Calculated properties

At the DFT-PBEsol level, the (10-10) surface plane of trigonal Rb2PuCl6 (space group P-3m1, trigonal) (film thickness 6.3 Å) shows an IP of 5.06 eV.
According to DFT-PBEsol, neutral silicon on the rhodium site in hexagonal La2RhSi3 (space group P6/mmm, hexagonal) (pure-element reservoirs, 24-atom supercell) has a formation energy of 1.16 eV.
At the vdW-DF2 level, orthorhombic CaB4 (space group Pnma, orthorhombic) shows a V/N of 10.1 Å³ per atom.
At the hybrid DFT (HSE06) level, a substitutional tin impurity at the aluminum site (site 1 of 4) in rhombohedral CuAl3 (space group R-3m, rhombohedral) (1 in every 24 substituted) shows a substitutional energy of 1.02 eV.